{"compound": "acetylacetone (enol) adsorbed on AlN(10-10), with one NH2 on each top Al and one H on each top N", "system": "coverage 1.08 per nm², reacted: split into C5H7O2 (unbound) and H (on N), 1 O-H bond opened", "method": "HSE06-D3//r²SCAN+rVV10", "remark": "not checked against measurements; other products may be lower", "reactive adsorption energy from the gas (negative if exothermic) [eV]": -1.22}
{"compound": "WCl₅ on bare TiN(111) (Ti termination)", "system": "coverage 1.08 per nm², reacted: split into W (on Ti) and 5 × Cl (on Ti), 5 W-Cl bonds opened", "method": "rev-vdW-DF2", "remark": "the same calculation in r2SCAN+rVV10 missed its lab check; other products may be lower", "reactive adsorption energy from the gas (negative if exothermic) [eV]": -11.36}
{"compound": "N₂O on clean Al(111)", "system": "coverage 0.91 per nm², reacted: split into N2 (unbound) and O (on Al), 1 N-O bond opened", "method": "vdW-DF2", "remark": "the same calculation in r2SCAN+rVV10 missed its lab check; other products may be lower", "reactive adsorption energy from the gas (negative if exothermic) [eV]": -5.50}
{"compound": "aniline adsorbed on hydroxylated α-Al2O3(0001), with 5.1 terminal OH and 5.1 bridging OH per nm²", "system": "coverage 0.73 per nm², reacted: C6H8N (with H from the surface, unbound)", "method": "ωB97M-V//r²SCAN+rVV10", "remark": "not checked against measurements; other products may be lower", "reactive adsorption energy from the gas (negative if exothermic) [eV]": -1.73}
{"compound": "atomic N adsorbed on α-cristobalite SiO2(101) with 4.9 Si-H per nm²", "system": "coverage 0.61 per nm², reacted: NH (with H from the surface, on Si)", "method": "HSE06-D3//r²SCAN+rVV10", "remark": "not checked against measurements; other products may be lower", "reactive adsorption energy from the gas (negative if exothermic) [eV]": -3.73}
{"compound": "C₂H₄/Ge(100)-(2×1)-Cl (one Cl bonded to each dimer atom)", "system": "coverage 0.78 per nm², reacted: 2 of its C on 1 Ge, inserted into a surface bond, and in the surface 1 Ge-Ge bond opened", "method": "ωB97M-V//r²SCAN+rVV10", "remark": "not checked against measurements; other products may be lower", "reactive adsorption energy from the gas (negative if exothermic) [eV]": -0.95}
{"compound": "SiH2(NEt2)2 adsorbed on hydroxylated β-Ga2O3(010), with 5.8 terminal OH and 5.8 bridging OH per nm²", "system": "coverage 0.49 per nm², reacted: split into SiC8H21N2 (on O) and H (on Ga), 1 Si-H bond opened", "method": "r²SCAN+rVV10", "remark": "not checked against measurements; other products may be lower", "reactive adsorption energy from the gas (negative if exothermic) [eV]": -1.42}
{"compound": "InMe3 adsorbed on Si(111), with one OH on each top Si atom", "system": "coverage 0.87 per nm², reacted: split into InC2H7O (with OH from the surface, unbound) and CH3 (on Si), 1 In-C bond opened", "method": "RPBE-D3//r²SCAN+rVV10", "remark": "not checked against measurements; an idealized termination; other products may be lower", "reactive adsorption energy from the gas (negative if exothermic) [eV]": -1.03}
{"compound": "HCOOH adsorbed on bare β-Si3N4(0001)", "system": "coverage 0.67 per nm², reacted: split into OH (on Si) and CHO (on N and Si), 1 C-O bond opened", "method": "RPBE-D3//r²SCAN+rVV10", "remark": "not checked against measurements; the surface is metastable, as it has a lower form; other products may be lower", "reactive adsorption energy from the gas (negative if exothermic) [eV]": -5.15}
{"compound": "ClF₃ on a GaN(0001) slab with OH on three out of four top Ga atoms and H₂O on the others", "system": "coverage 0.95 per nm², reacted: split into OFCl (with O from the surface, unbound) and 2 × F (on Ga), 2 Cl-F bonds opened", "method": "ωB97M-V//r²SCAN+rVV10", "remark": "not checked against measurements; the slab has an unscreened polarization field; the surface is metastable, as it has a lower form; other products may be lower", "reactive adsorption energy from the gas (negative if exothermic) [eV]": -2.56}
{"compound": "ClF₃ on the bare In₀.₅Ga₀.₅As(110) surface", "system": "coverage 0.69 per nm², reacted: split into Cl (on As and In), F (on Ga), F (on In) and F (on Ga and In), 3 Cl-F bonds opened", "method": "HSE06-D3//r²SCAN+rVV10", "remark": "the same calculation in r2SCAN+rVV10 missed its lab check; the alloy is an ordered stand-in; other products may be lower", "reactive adsorption energy from the gas (negative if exothermic) [eV]": -8.75}
{"compound": "SiH₂Cl₂ on fluorinated cubic bixbyite In₂O₃(111) at 10.1 F nm⁻²", "system": "coverage 0.56 per nm², reacted: split into SiH2FCl (with F from the surface, unbound) and Cl (on In), 1 Si-Cl bond opened", "method": "rev-vdW-DF2//r²SCAN+rVV10", "remark": "not checked against measurements; one of several forms of this termination; other products may be lower", "reactive adsorption energy from the gas (negative if exothermic) [eV]": -1.24}
{"compound": "Cl2 adsorbed on bare Cu(100)", "system": "coverage 0.99 per nm², reacted: split into 2 × Cl (on Cu), 1 Cl-Cl bond opened", "method": "r²SCAN+rVV10", "remark": "this method missed its lab check", "reactive adsorption energy from the gas (negative if exothermic) [eV]": -5.08}
{"compound": "Si2H6 adsorbed on bare bixbyite Y2O3(111)", "system": "coverage 0.52 per nm², reacted: split into SiH3 (on Y) and SiH3 (on O), 1 Si-Si bond opened", "method": "HSE06-D3//r²SCAN+rVV10", "remark": "not checked against measurements; other products may be lower", "reactive adsorption energy from the gas (negative if exothermic) [eV]": -2.49}
{"compound": "ZnEt2 adsorbed on bare rutile GeO2(110)", "system": "coverage 0.93 per nm², reacted: split into ZnC2H5 (on O) and C2H5 (on Ge), 1 Zn-C bond opened", "method": "RPBE-D3//r²SCAN+rVV10", "remark": "not checked against measurements; depends on the slab's thickness; other products may be lower", "reactive adsorption energy from the gas (negative if exothermic) [eV]": -2.51}
{"compound": "SiH3(NMe2) adsorbed on bare 4H-SiC(11-20)", "system": "coverage 0.93 per nm², reacted: split into SiC2H8N (on C and Si) and H (on Si), 1 Si-H bond opened", "method": "HSE06-D3//r²SCAN+rVV10", "remark": "the same calculation in r2SCAN+rVV10 missed its lab check; other products may be lower", "reactive adsorption energy from the gas (negative if exothermic) [eV]": -4.73}
{"compound": "NH₂ adsorbed on H-terminated diamond(111) (one H per surface C)", "system": "coverage 1.14 per nm², reacted: NH3 (with H from the surface, unbound)", "method": "RPBE-D3//r²SCAN+rVV10", "remark": "not checked against measurements; other products may be lower", "reactive adsorption energy from the gas (negative if exothermic) [eV]": -0.63}
{"compound": "Ta(NMe2)5 adsorbed on hydroxylated wurtzite ZnO(10-10), with 3.0 terminal OH, 3.0 bridging OH and 3.0 H2O per nm²", "system": "coverage 0.75 per nm², reacted: TaC10H31N5 (with H from the surface, on O)", "method": "rev-vdW-DF2//r²SCAN+rVV10", "remark": "not checked against measurements; other products may be lower", "reactive adsorption energy from the gas (negative if exothermic) [eV]": -1.65}
{"compound": "EtOH adsorbed on hydroxylated tetragonal SrTiO3(001), SrO-ended, with 3.3 OH that bridge two Sr and 3.3 lattice OH per nm²", "system": "coverage 0.83 per nm², reacted: split into C2H5O (on Sr) and H (on O), 1 O-H bond opened", "method": "rev-vdW-DF2//r²SCAN+rVV10", "remark": "not checked against measurements; the real surface's reconstruction is left out; the surface is metastable, as it has a lower form; other products may be lower", "reactive adsorption energy from the gas (negative if exothermic) [eV]": -1.07}
{"compound": "SiMe3Cl adsorbed on bare anatase TiO2(001)", "system": "coverage 0.78 per nm², reacted: split into SiC3H9 (on O) and Cl (on Ti), 1 Si-Cl bond opened", "method": "rev-vdW-DF2//r²SCAN+rVV10", "remark": "not checked against measurements; the real surface's reconstruction is left out; the surface is metastable, as it has a lower form; other products may be lower", "reactive adsorption energy from the gas (negative if exothermic) [eV]": -2.08}
{"compound": "SiMe3(NMe2) adsorbed on GaAs(110), with one OH on each top Ga and one H on each top As", "system": "coverage 0.74 per nm², reacted: SiC5H16N (with H from the surface, unbound)", "method": "rev-vdW-DF2//r²SCAN+rVV10", "remark": "not checked against measurements; the surface is metastable, as it has a lower form; other products may be lower", "reactive adsorption energy from the gas (negative if exothermic) [eV]": -1.45}
{"compound": "trimethylsilane on bare palladium (111)", "system": "coverage 0.95 per nm², reacted: split into SiC3H9 (on Pd) and H (on Pd), 1 Si-H bond opened", "method": "r²SCAN+rVV10", "remark": "this method missed its lab check; other products may be lower", "reactive adsorption energy from the gas (negative if exothermic) [eV]": -2.23}
{"compound": "W(NtBu)2(NMe2)2 adsorbed on bare Ti(0001)", "system": "coverage 0.64 per nm², reacted: split into WC12H28N4 (on Ti) and 2 × H (on Ti), 2 C-H bonds opened", "method": "r²SCAN+rVV10", "remark": "this method missed its lab check; the slab's magnetism is unchecked; the slab's magnetism is probably much exaggerated; other products may be lower", "reactive adsorption energy from the gas (negative if exothermic) [eV]": -7.82}
{"compound": "aminated m-HfO₂(001) (3.8 bridging NH₂, 3.8 bridging OH per nm²) with adsorbed HCOOH", "system": "coverage 0.95 per nm², reacted: split into CHO2 (on Hf) and H (on N), 1 O-H bond opened", "method": "RPBE-D3//r²SCAN+rVV10", "remark": "not checked against measurements; the surface is metastable, as it has a lower form; other products may be lower", "reactive adsorption energy from the gas (negative if exothermic) [eV]": -1.28}
{"compound": "HBr on the bare GaP(110) surface", "system": "coverage 0.80 per nm², reacted: split into Br (on Ga) and H (on P), 1 Br-H bond opened", "method": "ωB97M-V//r²SCAN+rVV10", "remark": "the same calculation in r2SCAN+rVV10 missed its lab check; other products may be lower", "reactive adsorption energy from the gas (negative if exothermic) [eV]": -1.74}
{"compound": "NO on bare θ-phase TaN(0001) terminating in Ta", "system": "coverage 1.12 per nm², reacted: split into N (on Ta) and O (on Ta), 1 N-O bond opened", "method": "vdW-DF2", "remark": "the same calculation in r2SCAN+rVV10 missed its lab check; the surface is metastable, as it has a lower form; other products may be lower", "reactive adsorption energy from the gas (negative if exothermic) [eV]": -8.76}
{"compound": "GaEt3 adsorbed on bare Ta(110)", "system": "coverage 0.81 per nm², reacted: split into GaC2H5 (on Ta), C2H5 (on Ta), C2H4 (on Ta) and H (on Ta), 2 Ga-C and 1 C-H bonds opened", "method": "vdW-DF2", "remark": "the same calculation in r2SCAN+rVV10 missed its lab check; other products may be lower", "reactive adsorption energy from the gas (negative if exothermic) [eV]": -2.78}
{"compound": "Br2 adsorbed on bare monoclinic ZrO2(-111)", "system": "coverage 0.75 per nm², reacted: split into Br (on Zr) and Br (on O and Zr), 1 Br-Br bond opened", "method": "RPBE-D3//r²SCAN+rVV10", "remark": "not checked against measurements; other products may be lower", "reactive adsorption energy from the gas (negative if exothermic) [eV]": -0.60}
{"compound": "atomic N adsorbed on Pt(111), with a quarter layer of O in fcc hollows (2×2)", "system": "coverage 0.94 per nm², reacted: NO (with O from the surface, on Pt)", "method": "r²SCAN+rVV10", "remark": "not checked against measurements; other products may be lower", "reactive adsorption energy from the gas (negative if exothermic) [eV]": -4.54}
{"compound": "GaMe3 adsorbed on bare WC(0001), ending in W", "system": "coverage 1.14 per nm², reacted: split into GaC2H4 (on W), CH3 (on W) and 2 × H (on W), 1 Ga-C and 2 C-H bonds opened", "method": "r²SCAN+rVV10", "remark": "this method missed its lab check; other products may be lower", "reactive adsorption energy from the gas (negative if exothermic) [eV]": -4.36}